First-principles data

With r2SCAN+rVV10, we obtain for Li3 Mn2 P3 Zn1 [No. 44] a magnetization M of 0.00 μ_B/atom.
Calculations on Bi1 Mg2 O6 V1 [No. 63] with r2SCAN+rVV10 yield a density of 5.14 g/cm^3, an E_hull (compound itself excluded from the hull) of 8 meV/atom and an atomisation energy per atom of 5.34 eV per atom. When Bi1 Mg2 O6 V1 (Cmcm) is measured, the density is 5.093 g/cm³ (single crystal, calculated from X-ray cell, single-crystal X-ray diffraction).
Calculations on half-Heusler NbCoSb [No. 216] with PBE yield an E_f of -0.21 eV per atom.
Calculations on Co2 O10 Sr7 [No. 71] with r²SCAN yield a maximum on-site magnetic moment of 2.56 μB, a magnetic polarization J of 0.00 T and a lowest energy among non-FM spin configurations, referenced to FM of -136 meV per magnetic atom.
Calculations on BaSrAt4 [Pm] with r2SCAN+rVV10 yield an E_f of -1.72 eV per atom.
Calculations on Ca1 S8 Zr4 [No. 216] with PBE yield a magnetization M of 0.00 μ_B/atom.
Calculations on Br2 Cs1 In1 [No. 15] with r²SCAN yield a density of 4.00 g/cm^3, an E_hull (compound itself excluded from the hull) of 31 meV/atom and an atomisation energy per atom of 2.82 eV per atom.
With spin-polarised G₀W₀@HSE06, we obtain for Mn3O4 [I41/amd] an energy of the lowest unoccupied d state relative to the CBM (G0W0 on HSE06) of 0.00 eV.
With r²SCAN, we obtain for Ca1 In2 N2 [No. 166] a density of 6.27 g/cm^3, an atomisation energy per atom of 3.78 eV per atom and a N(EF) of 0.00 per eV per atom.
With PBEsol+DMFT at 600 K with U = 7.3 eV, we obtain for Be1 F4 Mn1 [No. 141] (u: 7.3, double counting: following, kelvin: 600) a DMFT magnetic-ion character of the band-edge states (lesser of the two edge values, 0 if there is no gap or a broad band defines it) of 0.0 %.
With r2SCAN+rVV10, we obtain for Cu1 Fe1 O5 P1 [No. 15] a density of 4.40 g/cm^3 and an atomisation energy per atom of 5.16 eV per atom.
With r2SCAN+U, we obtain for CaMnSi2O6 [C2/c] a calculated minimum direct band gap of 3.88 eV.
Calculations on TiNb2O3 [Imma] with r2SCAN+U yield a calculated energy gap of 0.00 eV.
With r²SCAN, we obtain for LaAl(BO3)2 [R-3] a magnetization M of 0.00 μ_B/atom.
Calculations on Co10 Ge5 Mn4 Ta1 [No. 166] with r²SCAN yield an E_f of -0.27 eV per atom.
Calculations on β-YAl3 [No. 166] with r²SCAN yield a magnetization M of 0.00 μ_B/atom.
Calculations on Bi2 Ca1 Cl2 [No. 164] with r2SCAN+rVV10 yield a V/N of 32.1 A^3/atom.
With r2SCAN+U, we obtain for Fe2 Li1 O6 Sb1 [No. 43] a maximum on-site magnetic moment of 3.97 μB, a magnetic polarization J of 0.00 T and a lowest energy among non-FM spin configurations, referenced to FM of -15 meV per magnetic atom.
Calculations on Li1 Lu1 Mo2 O8 [No. 82] with r²SCAN yield a V/N of 11.8 A^3/atom.
Calculations on CsNiMnF6 [Imma] with r2SCAN+U yield a magnetization M of 0.00 μ_B/atom.
Calculations on Bi1 Ca2 F7 [No. 42] with HSE06 yield a calculated minimum direct band gap of 7.02 eV and a density of 5.11 g/cm^3.
With r²SCAN, we obtain for H4 Mn1 V1 [No. 123] a V/N of 6.7 A^3/atom.
Calculations on K2 Mo3 O10 [No. 15] with r²SCAN yield a magnetization M of 0.00 μ_B/atom.
With r2SCAN+rVV10, we obtain for B1 Br2 Ta2 [No. 164] a V/N of 18.8 A^3/atom.
With r²SCAN, we obtain for BaMn2AsO6 [Cm] a density of 5.49 g/cm^3, an E_hull (compound itself excluded from the hull) of 162 meV/atom and an atomisation energy per atom of 4.88 eV per atom.
With PBE0, we obtain for C2 Na2 O4 [No. 71] a calculated minimum direct band gap of 5.58 eV, a density of 2.26 g/cm^3 and an E_hull (compound itself excluded from the hull) of 30 meV/atom.
With PBE, we obtain for TaMnCo2As2 [P21/m] a density of 10.34 g/cm^3, an atomisation energy per atom of 5.00 eV per atom and a N(EF) of 0.25 per eV per atom.
Calculations on Cu2 Mo1 Ti2 [No. 139] (element: H) with r²SCAN yield an average H binding energy at interstitial sites of 0.30 eV per atom, a relative volume change on filling with hydrogen of 7.5 %, a moles of H atoms taken up per mole of host formula units of 2, an E_hull of the H-filled phase (that phase excluded from the hull) of 99 meV/atom and a volume increment on hydrogen uptake, ΔV/N_H of 2.7 Å^3.
Calculations on ordered AuI0.5Cl0.5 [No. 35] with r2SCAN+rVV10 yield a density of 8.13 g/cm^3 and an atomisation energy per atom of 2.76 eV per atom.
With r²SCAN, we obtain for Al1 Ni4 Y1 [No. 65] a density of 7.02 g/cm^3, an E_hull (compound itself excluded from the hull) of -29 meV/atom, an atomisation energy per atom of 4.88 eV per atom and a N(EF) of 0.48 per eV per atom.
Calculations on Fe1 Os3 Y2 [No. 166] with r²SCAN yield a magnetization M of 0.39 μ_B/atom.
With r²SCAN, we obtain for As1 Hf3 [No. 15] a shear elastic modulus of 75 GPa and a Young's modulus (Y) of 191 GPa.